| compound | space group | system | theory | remark | result |
|---|---|---|---|---|---|
| hexagonal V3SnC2 | No. 194 | - | hybrid DFT (HSE06) | without LO-TO splitting | top zone-centre optical mode 674 cm-1 |
| hexagonal ZrVC2 | No. 194 | - | MACE-MPA-0 (machine-learned potential) | doubtful: it relaxed to a cell whose proportions differ from the given one's by over 8% | isotropic shear modulus μ (Hill approximation) 151.8 GPa; Hill Young's modulus E_H 386.3 GPa; C11 485.3 GPa; C12 185.2 GPa; C13 198.2 GPa; C33 414.1 GPa |
| monoclinic ordered Al0.4In0.2Ga0.4As | No. 8 | - | DFT-PBEsol | - | electron band mass 0.05 m_0 |
| tetragonal CdScSe2 | No. 123 | - | PET-OMat-S (machine-learned potential) | - | V/N 22.7 Å³/atom |
| tetragonal Ta5V | No. 123 | - | hybrid DFT (HSE06) | - | minimum optical phonon frequency ω_min at the Γ point (imaginary modes negative) 48.51 cm-1 |
| rhombohedral RbCeS2 | No. 166 | uniaxial strain ∥ [1-100]: +2.4% | PBEsol+SOC | - | net magnetic moment μ 0.24 μB per atom |
| WMoRhPt | Pmmm | - | vdW-DF-cx | - | electronic density of states near the Fermi level (within about 0.2 eV) 0.705 states/eV per atom; Fermi velocity averaged over the Fermi surface 4.533 10⁵ m/s |
| orthorhombic ordered Hg0.25Cd0.75S0.5Se0.5 | No. 25 | - | DFT-PBEsol | doubtful: the gap is so narrow that the bands may be inverted | electron band mass 0.04 m_0 |
| L12 PtNi3 | Pm-3m | - | DFT (r2SCAN) | - | electronic density of states near the Fermi level (within about 0.2 eV) 1.226 states/eV per atom; Fermi velocity averaged over the Fermi surface 2.991 10⁵ m/s; near-E_F spin polarization -74.62 %; maximum local spin moment 0.879 μB |
| tetragonal Cs2PbF2Cl2 | No. 139 | - | DFT (r2SCAN) | - | electron band mass 0.58 m_0 |
| monoclinic GaAl5P5As | No. 8 | (001) plane strained biaxially by -1% | hybrid DFT (HSE06) | - | calculated band gap 2.05 eV |
| HfSn3O8 | P2/m | - | DFT (r2SCAN) | without LO-TO splitting | top zone-centre optical mode 778 cm-1 |
| trigonal CsGeSbI6 | No. 149 | - | DFT-PBEsol | - | C33 10.21 GPa; C44 3.94 GPa; Poisson's ratio (Hill) 0.344; polycrystalline P-wave velocity 1.872 km/s; speed of sound (shear waves, polycrystal) 0.913 km/s; Debye temperature from elastic constants 83.78 K |
| Ru2NiAl3 | P-3m1 | at 7.5 GPa | HSE12s | without LO-TO splitting | top zone-centre optical mode 388 cm-1 |
| ZnPt2In | Pmm2 | +1% biaxial strain in the (010) plane | rMS-RPBEl | - | calculated band gap 0.00 eV |
| MgAl2TiO6 | R3 | -1.2% uniaxial strain along [0001] | hybrid DFT (HSE06) | - | mean lateral strain ε_lat 0.234 % |
| tetragonal Ti4TaAg3 | No. 123 | - | BLYP | - | electronic density of states near the Fermi level (within about 0.2 eV) 1.187 states/eV per atom |
| trigonal In2Ga4PSb5 | No. 156 | - | r²SCAN+SOC | - | formation energy -0.23 eV/atom |
| tetragonal WPtCu | No. 129 | - | PET-OMat-S (machine-learned potential) | - | V/N 14.5 Å³/atom |
| tetragonal Zn2GeTe4 | No. 121 | uniaxial strain ∥ [100]: -1.5% | hybrid DFT (HSE06) | - | calculated direct band gap 1.765 eV; strain energy E_s 0.709 meV atom⁻¹; uniaxial stress σ (positive in tension) -0.482 GPa |
| Al3As2Sb | P3m1 | +1% biaxial strain in the (0001) plane | MS2 | - | strain energy E_s 2.246 meV atom⁻¹; average of the two in-plane principal stresses (tension taken as positive) 1.454 GPa |
| trigonal ordered Mg4.5Cd0.5In | No. 164 | - | DFT (r2SCAN) | - | minimum optical phonon frequency ω_min at the Γ point (imaginary modes negative) 72.42 cm-1 |
| trigonal Cs3F2Cl | No. 164 | - | WC | - | formation energy -2.66 eV/atom |
| triclinic In2Ga4NP4As | No. 1 | (100) plane strained biaxially by +0.5% | PET-OMAD-S+D3(BJ) (machine-learned potential) | without LO-TO splitting | top zone-centre optical mode 540 cm-1 |